First-principles data

DFT (LDA) run on ytterbium-doped AlN, rocksalt phase, doping level 8.33% of cation sites, zero pressure, one Al44Yb4N48 SQS (remark: the same calculation in r2SCAN+rVV10 missed its lab check) finished: energy relative to the wurtzite phase = 208.3 meV per formula unit
DFT-PBEsol run on layered hexagonal AlN alloyed with Cr (25% of the cation sublattice), flat layers imposed, zero pressure, one Al36Cr12N48 SQS (remark: not checked against measurements; a structure has almost no gap, so the k-mesh may be too coarse; an electronic state is unsure) finished: energy relative to the wurtzite phase = 46.7 meV per formula unit
DFT-PBEsol run on rock salt AlN with Ca on 16.7% of the cation sites and Ti on 16.7% of the cation sites, stress-free, one quasi-random Al32Ca8Ti8N48 cell (remark: the same calculation in r2SCAN+rVV10 missed its lab check) finished: energy relative to the wurtzite phase = 155.0 meV per formula unit
DFT (LDA) run on layered hexagonal (held flat) Al0.75Sc0.25N with P on 8.33% of the anion sites, zero pressure, one Al36Sc12P4N44 SQS (remark: not checked against measurements) finished: energy relative to the wurtzite phase = 169.1 meV per formula unit
DFT-r2SCAN run on zb-AlN:Ge with Ge on 18.8% of cation sites and compensating cation vacancies on 6.25%, zero pressure, one Al36Ge9N48 SQS (remark: not checked against measurements) finished: energy relative to the wurtzite phase = 56.3 meV per formula unit
DFT-r2SCAN run on layered hexagonal (held flat) AlN with Zn on 25% of the cation sites and Hf on 25% of the cation sites, stress-free, one quasi-random Al24Zn12Hf12N48 cell (remark: not checked against measurements) finished: energy relative to the wurtzite phase = 124.7 meV per formula unit
DFT-r2SCAN run on gadolinium-doped AlN, rocksalt phase, doping level 4.17% of cation sites, zero pressure, one Al46Gd2N48 SQS (remark: the same calculation in r2SCAN+rVV10 missed its lab check) finished: energy relative to the wurtzite phase = 401.5 meV per formula unit
r²SCAN+rVV10 run on zinc blende AlN with Y on 8.33% of the cation sites, stress-free, one quasi-random Al44Y4N48 cell (remark: not checked against measurements) finished: energy relative to the wurtzite phase = 67.0 meV per formula unit
DFT-r2SCAN run on layered hexagonal GaN co-doped with 4.17 cat% Ca and 2.08 cat% Nb, held flat, zero pressure, one Ga45Ca2NbN48 SQS (remark: not checked against measurements) finished: energy relative to the wurtzite phase = 431.2 meV per formula unit
DFT-PBEsol run on zb-Al0.67Sc0.33N:Hf with Hf on 12.5% of cation sites and compensating cation vacancies on 4.17%, zero pressure, one Al24Sc16Hf6N48 SQS (remark: not checked against measurements) finished: energy relative to the wurtzite phase = 191.0 meV per formula unit
HSE06 on r²SCAN+rVV10 geometries run on Ca/Zr co-doped rocksalt AlN with 8.33% Ca and 8.33% Zr on the cation sites, zero pressure, one Al40Ca4Zr4N48 SQS (remark: the same calculation in r2SCAN+rVV10 missed its lab check) finished: energy relative to the wurtzite phase = 281.3 meV per formula unit
DFT (LDA) run on rocksalt AlN with O on 6.25% of the anion sites and compensating vacancies on 2.08% of the cation sites, no applied stress or strain, modeled with an Al47N45O3 cell (remark: the same calculation in r2SCAN+rVV10 missed its lab check) finished: energy relative to the wurtzite phase = 185.1 meV per formula unit
DFT-PBEsol run on zb-AlN:Si with Si on 6.25% of cation sites and compensating cation vacancies on 2.08%, zero pressure, one Al44Si3N48 SQS (remark: not checked against measurements) finished: energy relative to the wurtzite phase = 48.1 meV per formula unit
DFT (LDA) run on layered hexagonal (held flat) ZnO with Ca on 8.33% of the cation sites, stress-free, one quasi-random Zn44Ca4O48 cell (remark: not checked against measurements) finished: energy relative to the wurtzite phase = 104.5 meV per formula unit
DFT-PBEsol run on rock salt AlN with Zn on 16.7% of the cation sites and V on 8.33% of the cation sites, stress-free, one quasi-random Al36Zn8V4N48 cell (remark: the same calculation in r2SCAN+rVV10 missed its lab check) finished: energy relative to the wurtzite phase = 271.9 meV per formula unit
r²SCAN+rVV10 run on Mg/Mo co-doped rocksalt AlN with 25% Mg and 8.33% Mo on the cation sites, zero pressure, one Al32Mg12Mo4N48 SQS (remark: this method missed its lab check) finished: energy relative to the wurtzite phase = 80.8 meV per formula unit